Simulation summary

an As vacancy near the interface of pseudomorphic Al0.25Ga0.75As on GaAs(001) (7.8 Å into the Al0.25Ga0.75As from interface 2, at a site bonded to 1 Al + 3 Ga) was studied in HSE06 hybrid DFT (remark: one site in one model; a metastable level; not converged with the cell's size; this method missed its lab check; includes rebonding), where its optical (vertical) defect level for charge -2 → -3, referenced to the valence band edge of GaAs equals 1.43 eV, its relaxation energy after the vertical transition from charge -2 to -3 equals 0.35 eV, its optical (vertical) defect level for charge -3 → -2, referenced to the valence band edge of GaAs equals 0.78 eV, its relaxation energy after the vertical transition from charge -3 to -2 equals 0.30 eV and its total mass-weighted displacement, -2/-3 equals 3.5 amu^½ Å.
interstitial H near the interface of HfO2 on Ga-terminated GaAs(001) (0.7 Å into the amorphous HfO2 from interface 2, the lower cation-terminated (001) face of GaAs against HfO2, bonded to 1 O at charge +1, bonded to 1 O at charge -1) was studied in HSE06 hybrid DFT (remark: one site in one model; one charge is only metastable; the H stays a proton, with its electrons on the stack's own atoms; this method missed its lab check), where its optical (vertical) defect level for charge 0 → +1, referenced to the valence band edge of GaAs equals 1.28 eV, its relaxation energy after the vertical transition from charge 0 to +1 equals 0.58 eV and its total mass-weighted displacement, +1/0 equals 5.4 amu^½ Å.
Within HSE06 hybrid DFT, a vacant arsenic site near the boundary between the Al₂O₃ overlayer and gallium-terminated GaAs(001) (interface 1, upper (001) surface of GaAs, cation-terminated, adjoining Al₂O₃: site 1.7 Å within GaAs, bonded to 4 Ga) (remark: one site in one model; a metastable level; the defect moves or rebonds away from this site; this method missed its lab check; includes rebonding) is found to have an optical (vertical) defect level for charge -2 → -3, referenced to the valence band edge of GaAs of 0.80 eV, a relaxation energy after the vertical transition from charge -2 to -3 of 0.20 eV, an optical (vertical) defect level for charge -3 → -2, referenced to the valence band edge of GaAs of 0.41 eV, a relaxation energy after the vertical transition from charge -3 to -2 of 0.19 eV and a total mass-weighted displacement, -2/-3 of 9.1 amu^½ Å.